{"compound": "decomposition of surface-bound HCOOH to surface-bound HCOO and H on Mo(110) with 2.7 coadsorbed CH2CHCH2 per nm²", "system": "1.12 nm² surface supercell", "method": "RPBE//rev-vdW-DF2", "remark": "the barrier may be too high, as the path starts above the reactants' lowest state", "barrier height from the adsorbed reactant to the transition state [eV]": 0.26, "reverse Ea relative to isolated adsorbed products [eV]": 1.61, "difference in gas-referenced transition-state energy between the covered and clean surfaces (covered − clean) [eV]": 0.13}
{"compound": "the reaction cyclo[C(CCH)CCHCHCHCH]* → cyclo[C(C)CCHCHCHCH]* + CH* on Ru(10-15)", "method": "optB88-vdW//rev-vdW-DF2", "remark": "the same calculation in rev-vdW-DF2 missed its lab check", "barrier height from the adsorbed reactant to the transition state [eV]": 1.03}
{"compound": "elementary step AlH3* → AlH2* + H* at the Al/Ir-terminated (110) surface of IrAl", "method": "RPBE//rev-vdW-DF2", "remark": "a bond is so stretched that an adsorbate may be little more than its pieces", "barrier height from the adsorbed reactant to the transition state [eV]": 0.12}
{"compound": "the reaction CHNH* → HCN* + H* on Rh(111)", "method": "rev-vdW-DF2", "remark": "this method missed its lab check", "barrier height from the adsorbed reactant to the transition state [eV]": 1.18}
{"compound": "reaction Ni(CH2CHCH2)(Cp)* → Ni(cyclo[CCHCHCHCH])(CH2CHCH2)* + H* on Al/Ni-terminated NiAl(110) precovered with 3.2 I per nm²", "system": "0.94 nm² surface supercell", "method": "r2SCAN+rVV10//rev-vdW-DF2", "remark": "the same calculation in rev-vdW-DF2 missed its lab check on clean surfaces' barriers", "barrier height from the adsorbed reactant to the transition state [eV]": 0.80, "ETS relative to the gas-phase reactant [eV]": 0.10, "difference in gas-referenced transition-state energy between the covered and clean surfaces (covered − clean) [eV]": 0.08}
{"compound": "MoSi2(10-11) surface reaction SiHBr2* → SiHBr* + Br* (hexagonal crystal structure, Si-terminated slab)", "method": "rev-vdW-DF2", "remark": "this method missed its lab check; the surface itself rearranges; an earlier saddle may be higher", "barrier height from the adsorbed reactant to the transition state [eV]": 0.05}